At the PBE level, the neutral O vacancy (next to 1 Ti) in tetragonal PbTiO₃ (30-atom supercell, referenced to the pure elements) (remark: doubtful: it includes the strain energy of another functional's geometry) shows a defect formation energy of 4.8 eV.

At the PBE level, ordered Ge₀.₆₂₅Si₀.₃₇₅ (P3m1) shows a theoretical gap between filled and empty levels of 0.189 eV and a theoretical widest gap near the Fermi level of 0.261 eV.

According to HSE06, N substituting for S in Ca3GeS (Pnma) (12.5% N) (remark: doubtful) has a net spin moment of the cell of 1 μB.

According to r2SCAN, a neutral Si antisite on the Te site in ordered HfGe₀.₅Si₀.₅Te (P-4m2) (24-atom supercell, referenced to the pure elements) (remark: doubtful: it relaxed to a cell whose proportions differ from the given one's by over 8%) has a defect formation energy of 2.2 eV.

According to PBEsol, Al replacing Sn (site 2 of 2) in SnSi₂Ge₃ (P1) (substitution level 1/4) has a lattice constant a of 3.971 Å, a lattice constant b of 7.067 Å, a lattice constant c of 10.70 Å, a mean distance from the doped site to its 4 nearest neighbours of 2.452 Å and a change in volume per atom of -1.848 %.

According to PBE, Ir substituting for Pt (4-fold site) in LaPt2GeSi (P4/nmm) (25% Ir) has a density of states within about 0.4 eV of the Fermi level of 0.499 states/eV per atom.

At the vdW-DF level, the (110) surface plane of thortveitite-type Cd₂V₂O₇ (t_film = 11.1 Å) shows an ionization potential of 7.2 eV.

According to PBEsol, PbSiGe₂ (P3m1) has a density of states within about 0.2 eV of the Fermi level of 0.208 states/eV per atom.

At the PET-OMat-S (machine-learned potential) level, KBiPb (Imma) shows a shear modulus (Hill average) of 4.77 GPa, a Young's modulus (Hill average) of 13.40 GPa, a highest zone-centre vibration of the computed cell of 102.4 cm⁻¹, a Poisson's ratio (Hill average) of 0.405, a longitudinal speed of sound in a polycrystal of 2.094 km/s and a transverse speed of sound in a polycrystal of 0.836 km/s.

According to PBEsol, ordered Hf₀.₅Zr₀.₅C (P4/mmm) has a density of 9.777 g/cm³, a mean distance to the nearest neighbour of 2.319 Å, a mean distance from Zr to its 6 nearest neighbours of 2.319 Å and a mean distance from Hf to its 6 nearest neighbours of 2.319 Å.

According to PBEsol, Ta₂O₅ (Pmmn) has a lattice constant a of 3.845 Å, a lattice constant b of 13.02 Å and a lattice constant c of 3.865 Å.

According to PBEsol, the (110) surface plane of HfSnS₄ (Imma) (t_film = 10.2 Å) has an ionization potential of 6.2 eV.

At the r2SCAN level, the (110) surface of SnSSe (I41md) (7.9 Å film) (remark: doubtful: it includes the strain energy of another functional's geometry) shows a surface energy of 0.3 J/m².

According to SevenNet-0 (machine-learned potential), MoP (P6₃/mmc) has an energy of formation of -0.7 eV per atom.

According to LDA, HfBr4 (P2/c) (remark: doubtful) has a mean electron mass of 2.46 electron masses.

According to PBEsol, the (100) surface plane of ordered Ta₀.₂₅Nb₀.₇₅N (Imm2) (t_film = 5.9 Å) has a density of states within about 0.2 eV of the Fermi level of 0.658 states/eV per atom.